First-principles data

Compound & Case & Functional & Remark & Result \\
\hline
gaseous CI3⁺ & singlet, cation of: triiodomethyl radical & ωB97X-D3(BJ) & - & C(center)–I(ligand) distance 2.001 Å; bond angle ∠(I–C–I) 120 degrees \\
gaseous CI2⁻ & doublet, anion of: diiodomethylene & ωB97X-D3(BJ) & - & C(center)–I(ligand) distance 2.210 Å; bond angle ∠(I–C–I) 105 degrees \\
gas-phase transition state leading from Co(CO)2(NO) and CH3CH2I to the oxidative-addition product Co(C2H5)I(CO)2(NO) & singlet pathway & ωB97X-D3(BJ) & spin-contaminated & interatomic distance R(C-I) of the cleaving bond 2.55 Å; order of the breaking carbon-iodine bond from Mayer analysis 0.56; length of the developing cobalt–carbon bond 2.43 Å; MBO(Co···C) for the bond being formed 0.36; length of the developing cobalt–iodine bond 2.59 Å; MBO(Co···I) for the bond being formed 0.60 \\
gaseous CI3⁻ & singlet, anion of: triiodomethyl radical & ωB97X-D3(BJ) & - & C(center)–I(ligand) distance 2.206 Å; bond angle ∠(I–C–I) 104 degrees \\